First-principles data

At the r2SCAN+rVV10 level, GeS (100) [Pnma] with an Y$_{5}$Si$_{3}$ (0001) [P6$_{3}$/mcm] overlayer shows a shortest distance across of 2.33 Å and an interface dipole of -2.05 eV. According to r2SCAN+rVV10, Pm-3m ScPt(110) on R-3m CuInO2(01-12) has a shortest distance across of 1.97 Å and an interface dipole of -0.35 eV. According to r2SCAN+rVV10, AgGaSe$_{2}$ (110) [I$\bar{4}$2d] with a Fe (110) [Im$\bar{3}$m] overlayer has a shortest distance across of 2.39 Å and an interface dipole of 0.58 eV. At the r2SCAN+rVV10 level, Pm-3m RuAl(110) on F-43m LiAlSi(110) shows a shortest distance across of 2.46 Å and an interface dipole of 1.07 eV. At the r2SCAN+rVV10 level, Im-3m Mo(110) on Pnma YF3(010) shows a shortest distance across of 2.25 Å and an interface dipole of 0.98 eV. At the r2SCAN+rVV10 level, Si$_{3}$N$_{4}$ (10$\bar{1}$0) [P6$_{3}$/m] with a Zr$_{3}$Al$_{3}$C$_{5}$ (0001) [P6$_{3}$/mmc] overlayer shows a shortest distance across of 1.91 Å and an interface dipole of -2.24 eV. According to r2SCAN+rVV10, CdSe (10$\bar{1}$0) [P6$_{3}$mc] with a Ni (111) [Fm$\bar{3}$m] overlayer has a shortest distance across of 2.40 Å and an interface dipole of 0.24 eV. At the r2SCAN+rVV10 level, Ba$_{3}$P$_{4}$ (100) [Fdd2] with a TaN (100) [Fm$\bar{3}$m] overlayer shows a shortest distance across of 2.68 Å.